{"compound": "SnNbScC", "space_group": "No. 186", "method": "r2SCAN", "states at the Fermi level [per eV per atom]": 0.41}
{"compound": "IrNi₄Co", "space_group": "No. 2", "method": "r2SCAN", "states at the Fermi level [per eV per atom]": 0.82}
{"compound": "Pt₆FeLi", "space_group": "No. 225", "method": "r2SCAN", "states at the Fermi level [per eV per atom]": 0.66}
{"compound": "AcSi₇P₁₀", "space_group": "No. 1", "method": "r2SCAN", "states at the Fermi level [per eV per atom]": 0.22}
{"compound": "Sc5Ag4Ga", "space_group": "P4/mmm", "method": "r2SCAN", "states at the Fermi level [per eV per atom]": 0.68}
{"compound": "Zn₃Cu₃Ni₂", "space_group": "No. 47", "method": "r2SCAN", "states at the Fermi level [per eV per atom]": 0.40}
{"compound": "Ag₆Ca₅Sr", "space_group": "No. 10", "method": "r2SCAN", "states at the Fermi level [per eV per atom]": 0.81}
{"compound": "CoMnMg", "space_group": "No. 99", "method": "r2SCAN", "states at the Fermi level [per eV per atom]": 0.53}
{"compound": "CrMn₂Na₃Se₆", "space_group": "No. 12", "method": "r2SCAN", "states at the Fermi level [per eV per atom]": 0.32}
{"compound": "Sr4Zn3In", "space_group": "Pmm2", "method": "r2SCAN", "states at the Fermi level [per eV per atom]": 0.84}
{"compound": "PbAg₂Cs₃Cl₉", "space_group": "No. 164", "method": "r2SCAN+rVV10", "states at the Fermi level [per eV per atom]": 0.31}
{"compound": "Al₇Ag₂Ca₂Sr", "space_group": "No. 166", "method": "r2SCAN", "states at the Fermi level [per eV per atom]": 0.38}
{"compound": "Pd₂Mg₃Sr", "space_group": "No. 191", "method": "r2SCAN", "states at the Fermi level [per eV per atom]": 0.50}
{"compound": "Ir₃Co", "space_group": "No. 44", "method": "r2SCAN", "states at the Fermi level [per eV per atom]": 0.71}
{"compound": "Ti₄MnSe₈", "space_group": "No. 216", "method": "r2SCAN", "states at the Fermi level [per eV per atom]": 0.48}
{"compound": "CuPd₉Ta₂", "space_group": "No. 123", "method": "r2SCAN", "states at the Fermi level [per eV per atom]": 0.25}
{"compound": "In4Ga4Sn", "space_group": "I4/mmm", "method": "r2SCAN", "states at the Fermi level [per eV per atom]": 0.36}
{"compound": "InScGe", "space_group": "No. 63", "method": "r2SCAN", "states at the Fermi level [per eV per atom]": 0.33}
{"compound": "RuCuAc₂O₆", "space_group": "No. 87", "method": "r2SCAN+U", "states at the Fermi level [per eV per atom]": 0.046}
{"compound": "Tl₄Y₅Li₄", "space_group": "No. 87", "method": "r2SCAN", "states at the Fermi level [per eV per atom]": 0.35}
{"compound": "AgPt₂Y₄", "space_group": "No. 166", "method": "r2SCAN", "states at the Fermi level [per eV per atom]": 0.66}
{"compound": "Ga₃IrY", "space_group": "No. 11", "method": "r2SCAN", "states at the Fermi level [per eV per atom]": 0.40}
{"compound": "Ca3ScMg4", "space_group": "P4/mmm", "method": "r2SCAN", "states at the Fermi level [per eV per atom]": 0.78}
{"compound": "AuAg₆Pt₂", "space_group": "No. 12", "method": "r2SCAN", "states at the Fermi level [per eV per atom]": 0.27}